Simulation summary

Calculations on tetragonal Ba2PbO4 (space group I4/mmm) (with the lattice vectors of Ba2HfO4) with DFT-PBEsol yield a mean NN distance of 2.244 Å and a ⟨d⟩ from the Pb site to its 6 NNs of 2.112 Å. With DFT-PBEsol, we obtain for In2SbAs (space group P-4m2) a bulk modulus K of 48 GPa.